compound & space group & system & expt. & functional & result \\
\hline
Au$_{2}$HgGeTe$_{4}$ & No. 121 & uniaxial strain ε = -0.5% along [100] & - & DFT-r2SCAN & c-axis lattice parameter 12.43 Å; calculated density 7.721 g/cm3; ⟨d$_{NN}$⟩ 2.699 Å; shortest center-to-vertex distance in the Te coordination polyhedron 2.656 Å; maximum first-shell bond length around tellurium 2.878 Å; mean transverse normal strain 0.210 % \\
ZnBiS$_{2}$Cl & No. 12 & - & - & DFT-r2SCAN & volume per atom 21.8 A^3/atom \\
magnesium oxide & - & uniaxial strain ε = +2% along [001] & unstrained MgO (rock-salt, Fm-3m): band gap = 7.8 eV (approximate) & DFT (LDA) & computed E$_{g}$ 4.87 eV \\
hexagonal iron germanide & No. 191 & -3.6% strain along [1$\bar{1}$00], no Poisson relaxation & unstrained FeGe (B20, P213): saturation moment per atom = 0.5 μB (bulk, field-saturated helimagnet) & WC & net magnetic moment μ 0.68 μB per atom \\
YSi$_{2}$NbO$_{8}$ & No. 82 & - & - & DFT-HSE06 & computed direct band gap 4.268 eV \\
ScNb$_{2}$Si & No. 123 & - & - & DFT-r2SCAN & DOS within ~0.2 eV of E$_{F}$ 0.778 states/eV per atom; unscreened plasma energy averaged over polarisation directions 4.588 eV; unscreened plasma energy in the basal plane 4.902 eV; ħω_p,c 3.884 eV; orientation-averaged ρλ product 10.50 10⁻¹⁶ Ω m²; ρ$_{0λ}$ within the basal plane 9.338 10⁻¹⁶ Ω m² \\
ZrGa & P4/mmm & on the lattice of ZrAl & - & DFT-HSE06 & computed E$_{g}$ 0.00 eV \\
MgIn$_{2}$ZrN$_{4}$ & No. 121 & - & - & r²SCAN+D3(BJ)-ATM & hole effective mass (harmonic mean over directions) 1.988 m0 \\
ordered GaP$_{0.5}$Sb$_{0.5}$ & No. 115 & - & - & DFT-PBEsol & frequency of the lowest Γ-point optical mode (negative values denote imaginary frequencies) 65.31 cm⁻¹; directionally averaged lattice thermal conductivity κ$_{L}$ at 300 K 22.86 W/mK; κ$_{L}$ (⊥ c, 300 K) 24.16 W/mK; lattice thermal conductivity κ$_{L}$ along c at 300 K 20.25 W/mK; direction-averaged lattice contribution to the thermal conductivity at 300 K with every element isotopically pure 23.51 W/mK \\
ordered SnS$_{0.5}$Se$_{1.5}$ & No. 5 & - & - & DFT-PBEsol & polycrystalline shear wave velocity 1.269 km s⁻¹; Debye temperature (elastic) 135.7 K \\
YZrPb & No. 129 & - & - & vdW-DF-C09 & DOS within ~0.4 eV of E$_{F}$ 0.827 states/eV per atom \\
ordered Cs$_{0.5}$Rb$_{0.5}$PbCl$_{3}$ & No. 31 & - & - & DFT-r2SCAN & computed direct band gap 3.889 eV \\
LiInP & No. 164 & - & - & PET-OMat-S (machine-learned potential) & volume per atom 21.4 A^3/atom \\
monoclinic gallium oxide & - & uniaxial strain ε = +2% along [010] & unstrained Ga2O3 (C2/m): band gap = 4.98 eV & DFT-HSE06 & computed E$_{g}$ 4.11 eV \\
Pb$_{6}$S$_{3}$SeTe$_{2}$ & No. 12 & - & - & DFT-r2SCAN & volume per atom 29.7 A^3/atom \\
titanium orthosilicate & No. 216 & - & - & DFT (LDA) & CBM effective mass 3.46 m0 \\